DFT results

transition-state theory on HSE06-D3(BJ)//r2SCAN+rVV10 predicts that the reaction SiCl4(g) → SiCl3* + Cl* (dissociative adsorption; SiCl3 goes to the Ge atom and Cl to the Sn atom) at neighbouring atoms of two dimers in one row (bare Ge and bare Sn) on otherwise H-terminated Ge(001)-(2×1) (2.56 nm² supercell) (remark: r2SCAN+rVV10 missed its lab check on barriers; a lower path may exist) has a log10 of the number of barrier crossings per second per free site from the gas at 1 Torr, 300 °C of 1.5, a log10 of the number of barrier crossings per second per free site from the gas at 1 Torr, 400 °C of 1.6, a log10 of the number of barrier crossings per second per free site from the gas at 1 Torr, 500 °C of 1.6, a log10 of the surface reaction rate constant in s⁻¹, starting from the adsorbed state, at 300 °C of 7.2, a log10 of the surface reaction rate constant in s⁻¹, starting from the adsorbed state, at 400 °C of 7.9 and a log10 of the surface reaction rate constant in s⁻¹, starting from the adsorbed state, at 500 °C of 8.5. transition-state theory on rev-vdW-DF2//r2SCAN+rVV10 gives the etch step (*Ge)(*GeH)2Ge• + C2F6(g) → (*Ge)(*GeH)2GeF + CF3(CF2)(g) (the dangling bond taking F from C2F6) on hydrogen-terminated germanium (110) with one Ge-H bond per top-layer atom (cell area 1.36 nm²) (remark: r2SCAN+rVV10 missed its lab check on barriers; semilocal DFT tends to lower or remove radicals' barriers) a decadic logarithm of the barrier-crossing frequency per vacant site in s⁻¹ from the gas at 1 Torr and 25 °C of -13.0, a decadic logarithm of the barrier-crossing frequency per vacant site in s⁻¹ from the gas at 1 Torr and 250 °C of -6.4, a decadic logarithm of the barrier-crossing frequency per vacant site in s⁻¹ from the gas at 1 Torr and 600 °C of -2.7, a log10 k (k in s⁻¹, reaction from the adsorbed state, 25 °C) of -4.3 and a log10 k (k in s⁻¹, reaction from the adsorbed state, 250 °C) of 3.1. transition-state theory on RPBE//r2SCAN+rVV10 gives the reaction N2H4(g) → NH2* + NH2* (dissociative adsorption; NH2 goes to the In adatom and NH2 to the N rest atom) at an adatom and the nearest rest atom (bare In and bare N) on InN (000-1) surface, 2×2, In adatoms, otherwise adsorbate-free (1.30 nm² supercell) (remark: r2SCAN+rVV10 missed its lab check on barriers) a log10 of the number of barrier crossings per second per free site from the gas at 1 Torr, 400 °C of -1.4, a log10 of the number of barrier crossings per second per free site from the gas at 1 Torr, 550 °C of -0.6, a log10 of the number of barrier crossings per second per free site from the gas at 1 Torr, 700 °C of -0.1, a log10 of the surface reaction rate constant in s⁻¹, starting from the adsorbed state, at 400 °C of 4.8, a log10 of the surface reaction rate constant in s⁻¹, starting from the adsorbed state, at 550 °C of 6.5 and a log10 of the surface reaction rate constant in s⁻¹, starting from the adsorbed state, at 700 °C of 7.6. transition-state theory on ωB97M-V//r2SCAN+rVV10 predicts that the ligand transfer F* + Ga(CH3)3 → CH3* + GaF(CH3)2, which hands CH3 to a top Zr atom (originally bonded to 5 F and 3 O) on fluorinated monoclinic ZrO2(-111), with 18.0 F per nm² (1.33 nm² cell) (remark: r2SCAN+rVV10 missed its lab check on barriers; a lower path may exist; the products lie above the transition state; the starting site has a lower form; the surface is metastable, as it has a lower form) has a common logarithm of the reaction frequency per free site in s⁻¹ at 150 °C, gas supplied at 1 Torr of -2.5, a common logarithm of the reaction frequency per free site in s⁻¹ at 250 °C, gas supplied at 1 Torr of -2.2, a common logarithm of the reaction frequency per free site in s⁻¹ at 350 °C, gas supplied at 1 Torr of -1.9, a log10 of the surface reaction rate constant in s⁻¹ at 150 °C, from the adsorbed state of 3.3, a log10 of the surface reaction rate constant in s⁻¹ at 250 °C, from the adsorbed state of 4.8 and a log10 of the surface reaction rate constant in s⁻¹ at 350 °C, from the adsorbed state of 5.9. transition-state theory on ωB97M-V//r2SCAN+rVV10 predicts that the etch step CH2F2(g) → CH2F (on 1 S) + F (on 1 Zn) (CH2F2 breaking its C-F bond) on sphalerite-type ZnS(110), clean surface (1.22 nm² supercell) (remark: not checked against measurements) has a common logarithm of the reaction frequency per free site in s⁻¹ at 25 °C, gas supplied at 1 Torr of -18.3, a common logarithm of the reaction frequency per free site in s⁻¹ at 250 °C, gas supplied at 1 Torr of -9.7, a common logarithm of the reaction frequency per free site in s⁻¹ at 600 °C, gas supplied at 1 Torr of -4.9, a log10 of the surface reaction rate constant in s⁻¹ at 25 °C, from the adsorbed state of -14.0, a log10 of the surface reaction rate constant in s⁻¹ at 250 °C, from the adsorbed state of -2.9 and a log10 of the surface reaction rate constant in s⁻¹ at 600 °C, from the adsorbed state of 3.1. transition-state theory on HSE06-D3(BJ)//r2SCAN+rVV10 with a ωB97M-V cluster correction predicts that the etch step (*Ge)2(*SiH)Ge• + CHF3(g) → (*Ge)2(*SiH)GeF + CHF2(g) (the dangling bond taking F from CHF3) on Si0.5Ge0.5(100)-(2×1):H (one H per dimer atom) (cell area 1.22 nm²) (remark: r2SCAN+rVV10 missed its lab check on barriers; one random arrangement of the alloy; semilocal DFT tends to lower or remove radicals' barriers) has a decadic logarithm of the barrier-crossing frequency per vacant site in s⁻¹ from the gas at 1 Torr and 25 °C of -25.8, a decadic logarithm of the barrier-crossing frequency per vacant site in s⁻¹ from the gas at 1 Torr and 250 °C of -13.4, a decadic logarithm of the barrier-crossing frequency per vacant site in s⁻¹ from the gas at 1 Torr and 600 °C of -6.5, a log10 k (k in s⁻¹, reaction from the adsorbed state, 25 °C) of -17.8 and a log10 k (k in s⁻¹, reaction from the adsorbed state, 250 °C) of -4.6. transition-state theory on ωB97M-V//r2SCAN+rVV10 predicts that the ligand transfer F* + GeCl4 → Cl* + GeFCl3, which hands Cl to a top Al atom (originally bonded to 2 O and 2 F) on a-Al2O3 with an areal fluorine density of 7.2×10¹⁴ cm⁻² (1.11 nm² supercell) (remark: r2SCAN+rVV10 missed its lab check on barriers; a lower path may exist; one patch of a glass that a learned potential made; the surface is metastable, as it has a lower form) has a common logarithm of the reaction frequency per free site in s⁻¹ at 150 °C, gas supplied at 1 Torr of -3.4, a common logarithm of the reaction frequency per free site in s⁻¹ at 250 °C, gas supplied at 1 Torr of -2.7, a common logarithm of the reaction frequency per free site in s⁻¹ at 350 °C, gas supplied at 1 Torr of -2.1, a log10 of the surface reaction rate constant in s⁻¹ at 150 °C, from the adsorbed state of 0.9, a log10 of the surface reaction rate constant in s⁻¹ at 250 °C, from the adsorbed state of 3.0 and a log10 of the surface reaction rate constant in s⁻¹ at 350 °C, from the adsorbed state of 4.3. transition-state theory on rev-vdW-DF2//r2SCAN+rVV10 predicts that the ligand transfer F* + SnCl4 → Cl* + SnFCl3, which hands Cl to the added Al atom (originally bonded to 5 F) on AlF3/α-AlF3(01-12) with one AlF3 unit added (1.92 nm² supercell) (remark: r2SCAN+rVV10 missed its lab check on barriers; a lower path may exist; the products lie above the transition state) has a common logarithm of the reaction frequency per free site in s⁻¹ at 150 °C, gas supplied at 1 Torr of -6.7, a common logarithm of the reaction frequency per free site in s⁻¹ at 250 °C, gas supplied at 1 Torr of -5.2, a common logarithm of the reaction frequency per free site in s⁻¹ at 350 °C, gas supplied at 1 Torr of -4.2, a log10 of the surface reaction rate constant in s⁻¹ at 150 °C, from the adsorbed state of -6.6, a log10 of the surface reaction rate constant in s⁻¹ at 250 °C, from the adsorbed state of -2.7 and a log10 of the surface reaction rate constant in s⁻¹ at 350 °C, from the adsorbed state of -0.1.